First-principles data

compound, case, method, remark, result
gaseous SiHFClI, name: chlorofluoroiodosilane, G0W0@ωB97X-D3(BJ)//ωB97X-D3(BJ), -, "vertical ionization energy from occupied level 1 (counted from the HOMO, degenerate levels as one) 10.6 eV; vertical ionization energy from occupied level 2 (counted from the HOMO, degenerate levels as one) 12.0 eV; vertical ionization energy from occupied level 3 (counted from the HOMO, degenerate levels as one) 12.8 eV; vertical ionization energy from occupied level 4 (counted from the HOMO, degenerate levels as one) 13.4 eV; vertical ionization energy from occupied level 5 (counted from the HOMO, degenerate levels as one) 14.1 eV; vertical ionization energy from occupied level 6 (counted from the HOMO, degenerate levels as one) 16.3 eV"
the reaction CoF2* → CoF* + F* on Co/Si-terminated CoSi2(110), -, r2SCAN+rVV10//rev-vdW-DF2, the same calculation in rev-vdW-DF2 missed its lab check, activation energy (Ea) relative to the adsorbed reactant state 0.44 eV
OH-terminated α-cristobalite SiO2(101) with 4.9 single Si-OH groups per nm², "band of the antisymmetric deformation of CH3 bonded to Si (4 modes per cell) at the reacting site after the step O-H* + SiMe3(NC4H8) → O-SiMe2(NC4H8)* + CH4, 1.6 nm² supercell", r2SCAN+rVV10, such values missed their lab check in r2SCAN+rVV10; the product may have lower forms, harmonic band position averaged over modes with intensities as weights 1447 cm^-1; harmonic frequency with H replaced by D 1044 cm^-1
reaction Rh(hfac)(CO)2* → Rh(hfac)(CO)* + CO* on Rh(111) precovered with 15.9 Zn per nm², "1.57 nm² cell, hfac: hexafluoroacetylacetonate", rev-vdW-DF2, "the barrier may be too high, as the path starts above the reactants' lowest state", "transition-state Rh–C bond length for the bond being broken 2.95 angstrom; magnitude of the imaginary vibrational wavenumber at the saddle point, slab kept rigid 38 cm^-1; net atomic Bader charges summed over the adsorbate in the transition state -0.91 e; ZPE correction to the forward barrier -0.04 eV"
pristine In0.5Ga0.5As(110), "S atom (in F3S, which has no bond to the surface; bonded to 3 F) of reacted SF6 (split into F3S (with no bond to the surface), F (on In), F (on As) and F (on Ga)), 0.69 nm⁻² coverage", r2SCAN+rVV10, the alloy is an ordered stand-in; other products may be lower, shortest S–F bond length 1.53 angstrom; distance from S to its farthest bonded F neighbor 1.58 angstrom; height z (z = 0 at the top heavy atom of the adsorbate-free surface) 2.4 angstrom
the transition state of the gas-phase abstraction CrO2Cl2 + CH3 → CrO2Cl + CH3Cl, doublet path, ωB97X-D3(BJ), -, absolute value of the imaginary frequency 358 cm^-1; Hirshfeld group charge Q of the atoms originating from the first reactant -0.07 e; summed atomic spin populations Σρ_spin of the reactant 1 fragment 0.19
a 6-atom Mn cluster on monolayer MoTe2, "lowest form found, unreacted with the surface", rev-vdW-DF2, the same calculation in r2SCAN+rVV10 missed its lab check; an atom lies within the surface; includes the cost of raising sunken adatoms to the surface; rests on an intact structure that is metastable against reacting with the surface; its magnetic state differs between methods, energy gain per atom on clustering of isolated adatoms (positive if clustering is favorable) -0.98 eV
hydroxylated α-Al2O3(0001) (15.3 bridging OH/nm²), "band of the bend of OH bonded to two Al (the 3rd highest in wavenumber of 3 such; 4 modes per cell) at the reacting site after the step O-H* + (O)2HfCl2* → (O)3HfCl* + HCl (earlier: HfCl4 binds at O-H and loses Cl as HCl, then the grafted group loses Cl as HCl to another O-H), 1.4 nm² supercell", r2SCAN+rVV10, "the product may have lower forms; less sure, as it couples to atoms that were held", relative contribution of the named vibration to the band 62 %